Computed values

alpha-germanium, As_Ge–Bi_Ge pair, net spin 1 μB at charge +1 and 0 μB at charge 0 by r²SCAN (remark: one charge is never the lowest (negative U); it has rearranged away from the named sites) → mass-weighted structural difference ΔQ = (Σ mi ΔR_i²)^½ between charge states +1 and 0 10.82 amu^½ Å, peak atomic displacement for the +1/0 charge-state pair 0.96 Å
4H-SiC in P63mc, As on Si's site next to a vacancy of Si, on the hexagonal site of Si and the quasi-cubic site of Si, net spin 1 μB at charge -2 and 0 μB at charge -3, in a metastable form at charge -2 by r²SCAN → mass-weighted structural difference ΔQ = (Σ mi ΔR_i²)^½ between charge states -2 and -3 0.67 amu^½ Å, peak atomic displacement for the -2/-3 charge-state pair 0.06 Å
cubic zinc sulphide, V_Zn center, net spin 1 μB at charge -1 and 0 μB at charge -2 by r²SCAN (remark: one charge is never the lowest (negative U); less sure for a partly filled level) → mass-weighted structural difference ΔQ = (Σ mi ΔR_i²)^½ between charge states -1 and -2 1.13 amu^½ Å, peak atomic displacement for the -1/-2 charge-state pair 0.05 Å
O_i near the a-HfO2/a-InGa3Zn2O8 interface, 4.1 Å into the amorphous HfO2 from interface 2, bonded to 2 Hf + 1 O at charge 0, bonded to 5 Hf at charge -2 by HSE (remark: one site in one model; a metastable level; its depth differs with its charge; this method missed its lab check; includes rebonding) → mass-weighted atomic displacement on charge capture or emission, ΔQ (0/-1) 13.2 amu^½ Å
sinoite (disilicon dinitride oxide), P_Si center, net spin 1 μB at charge -2 and 0 μB at charge -3, in a metastable form at charge -2 by HISS (remark: it has rearranged away from the named sites; one charge is never the lowest (negative U)) → mass-weighted structural difference ΔQ = (Σ mi ΔR_i²)^½ between charge states -2 and -3 2.12 amu^½ Å, peak atomic displacement for the -2/-3 charge-state pair 0.29 Å
monoclinic hafnia in P21/c, monoclinic, N_O–Ta_Hf pair, on the O site with 3 Hf neighbours at a mean 2.08 Å, net spin 0 μB at charge +2 and 1 μB at charge +1 by DD-r2SCAN (remark: one charge is never the lowest (negative U)) → mass-weighted structural difference ΔQ = (Σ mi ΔR_i²)^½ between charge states +2 and +1 6.30 amu^½ Å, peak atomic displacement for the +2/+1 charge-state pair 0.98 Å
interstitial O near the interface of amorphous HfO2 on amorphous InGaZnO4, 0.7 Å into the amorphous InGaZnO4 from interface 1, bonded to 1 In + 1 O at charge +1, bonded to 1 Ga + 1 In + 1 Zn at charge -2 by HSE (remark: one site in one model; the glass itself may hold the carrier; includes a wider rearrangement of the stack; the defect moves or rebonds away from this site; not converged with the cell's size; its depth differs with its charge; this method missed its lab check; includes rebonding) → mass-weighted atomic displacement on charge capture or emission, ΔQ (0/-2) 25.5 amu^½ Å
diamond cubic Si in Fd-3m, Pt on Si's site next to Se on Si's site, net spin 0 μB at charge +2 and 1 μB at charge +1 by DD-r2SCAN → mass-weighted structural difference ΔQ = (Σ mi ΔR_i²)^½ between charge states +2 and +1 1.63 amu^½ Å, peak atomic displacement for the +2/+1 charge-state pair 0.10 Å
wurtzite aluminum nitride, Ag_Al center, net spin 2 μB at charge 0 and 1 μB at charge -1 by HISS → mass-weighted structural difference ΔQ = (Σ mi ΔR_i²)^½ between charge states 0 and -1 1.05 amu^½ Å, peak atomic displacement for the 0/-1 charge-state pair 0.06 Å
alpha-quartz silicon dioxide in P3221, trigonal, B_i center, net spin 0 μB at charge +1 and 1 μB at charge 0, in a metastable form at charge 0 by r²SCAN (remark: one charge is never the lowest (negative U)) → mass-weighted structural difference ΔQ = (Σ mi ΔR_i²)^½ between charge states +1 and 0 5.15 amu^½ Å, peak atomic displacement for the +1/0 charge-state pair 0.41 Å
hexagonal lanthana, Ge_La center, net spin 1 μB at charge -2 and 0 μB at charge -3 by r²SCAN (remark: one charge is never the lowest (negative U); it has rearranged away from the named sites) → mass-weighted structural difference ΔQ = (Σ mi ΔR_i²)^½ between charge states -2 and -3 3.64 amu^½ Å, peak atomic displacement for the -2/-3 charge-state pair 0.21 Å
h-BN in P63/mmc, O on N's site, net spin 0 μB at charge +1 and 1 μB at charge 0 by DD-r2SCAN → mass-weighted structural difference ΔQ = (Σ mi ΔR_i²)^½ between charge states +1 and 0 2.02 amu^½ Å, peak atomic displacement for the +1/0 charge-state pair 0.37 Å